formula & symmetry & case & method & remark & surface energy per unit area [J/m^2] \\
\hline
(11-2)-oriented Pb15 S32 Zn1 surface & C2, #5 & - & DFT (r2SCAN) & - & 0.23 \\
(21-30)-oriented Ba1 Pd1 surface & P6_3/mmc, #194 & - & DFT (r2SCAN) & - & 0.61 \\
RhTa7Nb7ReO40 & P1 & (010) surface & DFT (r2SCAN) & - & 0.78 \\
(100)-oriented B4 Bi3 Br5 surface & P1, #1 & - & r²SCAN+rVV10 & perhaps lowered by a distortion & 0.36 \\
(0001)-oriented H1 S2 Sc1 surface & R3m, #160 & - & DFT (r2SCAN) & may be polar & 0.35 \\
(101)-oriented N5 Zr8 surface & P-4m2, #115 & - & DFT (r2SCAN) & - & 2.21 \\
(131)-oriented Ni3 Sc1 surface & Cmcm, #63 & - & DFT (r2SCAN) & - & 2.15 \\
(102)-oriented F4 N2 O5 S2 surface & P1, #1 & - & r²SCAN+rVV10 & - & 0.11 \\
(10-17)-oriented As2 Ca6 Cd2 S5 surface & R-3m, #166 & - & r²SCAN+rVV10 & perhaps lowered by a distortion & 0.88 \\
(211)-oriented Al6 Dy5 La1 O18 surface & Pmc2_1, #26 & - & DFT (r2SCAN) & - & 1.89 \\
(111)-oriented B4 Nb3 Os1 Ti1 W1 surface & Pm, #6 & - & DFT (r2SCAN) & - & 3.27 \\
(100)-oriented Mn1 Ni2 Pt3 surface & P4/mmm, #123 & - & DFT (r2SCAN) & - & 2.20 \\
(01-1)-oriented O13 Si3 Sr1 Y4 surface & P1, #1 & - & DFT (r2SCAN) & - & 1.32 \\
TaN & P63/mmc & (20-21) surface & DFT (r2SCAN) & - & 2.52 \\
(10-15)-oriented Br1 K2 surface & P6_3/mmc, #194 & - & DFT (r2SCAN) & - & 0.17 \\
SrLa3Cr2Ru2O12 & P1 & (1-12) surface & DFT (r2SCAN) & - & 1.44 \\
(11-23)-oriented Ca3 Ge1 Te4 surface & R3m, #160 & - & r²SCAN+rVV10 & may be polar & 0.61 \\
(210)-oriented Ag1 Ba3 N1 surface & Pm-3m, #221 & - & DFT (PBEsol) & perhaps lowered by a distortion & 0.28 \\
(100)-oriented O6 Pa2 Sr1 surface & I4/mmm, #139 & - & DFT (r2SCAN) & - & 1.21 \\
(20-21)-oriented Ge1 Mn1 Zr1 surface & P-62m, #189 & - & DFT (r2SCAN) & - & 1.84 \\
(0001)-oriented Al1 Cu1 Na2 Si5 Sr4 Zn3 surface & R3m, #160 & - & r²SCAN+rVV10 & - & 0.25 \\
(100)-oriented Al3 Ir8 Li3 Sn5 Ta8 surface & Pmm2, #25 & - & DFT (PBEsol) & may be polar & 2.40 \\
(012)-oriented Cu1 Rb2 Te4 V1 surface & Fddd, #70 & - & r²SCAN+rVV10 & - & 0.26 \\
(011)-oriented B1 Mo1 Re2 surface & Cmcm, #63 & - & DFT (PBEsol) & - & 3.65 \\
Rb2GeCl4 & Pnma & (001) surface & r²SCAN+rVV10 & - & 0.20 \\
(110)-oriented Cu2 Se1 Si1 Te2 surface & Cmc2_1, #36 & - & DFT (r2SCAN) & - & 0.28 \\
(201)-oriented La1 N3 Sr1 surface & Cmcm, #63 & - & DFT (r2SCAN) & - & 0.50 \\
(201)-oriented Hf2 O10 Pb3 surface & P2_1/c, #14 & - & DFT (r2SCAN) & - & 1.19 \\
La2Au & Pnma & (012) surface & DFT (PBEsol) & - & 0.97 \\
TiFeSi2 & Pbam & (010) surface & DFT (r2SCAN) & - & 2.14 \\
(100)-oriented B1 Bi1 Hf7 O32 Si7 surface & Pmm2, #25 & - & r²SCAN+rVV10 & - & 1.31 \\
(010)-oriented Al4 B32 Ba1 Ge2 Ti1 W29 surface & P2/m, #10 & - & DFT (r2SCAN) & - & 0.86 \\